Ag3Sn (P63/mmc): theory against experiment

Lattice constant a. Calculations give 6.035 Å with r²SCAN. Experiment gives 2.98 Å (hcp).